First-principles data

Formula & Space group & Method & Remark & Heat of formation [eV/atom] & observed \\
\hline
LaNdB4C4 & P4/m & GGA-PBEsol & - & -0.48 & - \\
monoclinic Sn3Si4C5Ge2 & Cm & GGA-PBE & - & 0.40 & - \\
monoclinic Sr6Gd2In4O15 & C2 & PBE+U & - & -2.78 & - \\
tetragonal Sr2PNbO6 & P4/mmm & SevenNet-l3i5 (machine-learned potential) & - & -2.33 & - \\
trigonal GeMo3C3Sn & P3m1 & rVV10 & - & 0.35 & - \\
Tl2Ga2SSe3 & P3m1 & optB88-vdW & doubtful: it includes the strain energy of another functional's geometry & -0.35 & - \\
Al3As2Sb & P2/m & PET-MAD-S 1.6 (machine-learned potential) & - & -0.13 & - \\
tetragonal Ba2InNbO6 (barium indium niobate) & P4/mmm & GGA-PBE & - & -2.55 & - \\
AgAu3C8 & Amm2 & rev-vdW-DF2 & - & 2.23 & - \\
monoclinic YScAl2O6 & P2_1/c & LAK & doubtful: it includes the strain energy of another functional's geometry & -3.42 & - \\
Ta3V7Si6 & P-62m & SCAN & doubtful: it includes the strain energy of another functional's geometry & -0.58 & - \\
trigonal WReS3Se & P3m1 & LDA & doubtful: it includes the strain energy of another functional's geometry & -0.61 & - \\
monoclinic Zr2MoSnTe8 & P2/m & r²SCAN & doubtful: it includes the strain energy of another functional's geometry & -0.56 & - \\
rhombohedral Zr3Sn3N8 & R3 & GGA-PBEsol & doubtful: it includes the strain energy of another functional's geometry & -0.59 & - \\
trigonal ordered Ta0.25Nb0.75P & P3m1 & GGA-PBE & - & -0.18 & - \\
hexagonal MoSeTe & P6_3mc & MACE-MPA-0 (machine-learned potential) & doubtful: it includes the strain energy of another functional's geometry & -0.46 & - \\
ZrSe2 & Pca21 & r2SCAN+rVV10 & doubtful: it includes the strain energy of another functional's geometry & -1.45 & - \\
tetragonal PbGeC2 & P-4m2 & PET-OMAD-S (machine-learned potential) & - & 1.02 & - \\
rhombohedral BaFe2TiO6 & R3 & revPBE & doubtful: it includes the strain energy of another functional's geometry & -1.86 & - \\
AlB2-type NbB2 & P6/mmm & MACE-MPA-0 (machine-learned potential) & - & -0.74 & formation enthalpy = -251.2 kJ/mol, or -0.8678 eV/atom (298 K) \\
tetragonal MnPd & P4/mmm & GGA-PBEsol & - & -0.16 & - \\
tetragonal CuNiNbO4 & P4_122 & PBE+U & - & -1.89 & - \\
cubic Na2NiF6 & Fm-3m & r²SCAN & doubtful: it includes the strain energy of another functional's geometry & -2.33 & - \\
monoclinic SnGeSi4O12 & C2 & SevenNet-0 (machine-learned potential) & - & -2.38 & - \\
B11 ZrAg & P4/nmm & rev-vdW-DF2 & doubtful: it includes the strain energy of another functional's geometry & -0.15 & - \\
tetragonal HfTaO4 & P-4m2 & SevenNet-0 (machine-learned potential) & - & -2.95 & - \\
orthorhombic Fe2CoNi & Cmmm & GGA-PBE & - & -0.01 & - \\
monoclinic ordered Ta1.5Nb0.5O5 & Pm & BLYP & doubtful: it includes the strain energy of another functional's geometry & -2.98 & - \\
orthorhombic Mn5NiSnGe & Amm2 & GGA-PBE & - & 0.02 & - \\
rutile tantalum dioxide & - & MACE-MPA-0 (machine-learned potential) & - & -2.74 & - \\
cubic CoFe & Fd-3m & r²SCAN & doubtful: it includes the strain energy of another functional's geometry & 0.07 & - \\
monoclinic ordered Hf0.5Zr0.5GeO4 & Cm & r²SCAN & - & -2.69 & - \\